Calculated properties

An ultrathin sheet of gallium(II) sulfide (GaS) was studied in PBE+D3(BJ), where its ionization energy equals 6.31 eV.

Within SCAN, a sheet of ZrS2 (two layers, parallel, S over Zr) is found to have an ionization energy of 6.74 eV.

Within PBE+D3(BJ), an ultrathin sheet of bismuth selenide (Bi2Se3) (180°-twisted bilayer, Se-on-Se stacking) is found to have an ionization energy of 5.68 eV.

An ultrathin sheet of MoSTe (two stacked monolayers, same orientation, tellurium over hollow sites) was studied in PBE+D3(BJ) (remark: doubtful), where its ionization energy equals 5.88 eV.

Within optB88-vdW, an ultrathin sheet of antimony selenide (Sb2Se3) (bilayer, 180° twist, Se above subsurface Se) is found to have an ionization energy of 5.53 eV.

An ultrathin sheet of Sb2SeTe2 (two monolayers stacked with a 180° twist, selenium above tellurium) was studied in PBE+D3(BJ) (remark: doubtful), where its ionization energy equals 4.40 eV.

Within LDA, a sheet of WS2 is found to have an ionization energy of 5.67 eV.

An ultrathin sheet of tungsten ditelluride (WTe2) (two monolayers stacked with a 180° twist, tellurium above tungsten) was studied in HSE06, where its ionization energy equals 4.98 eV.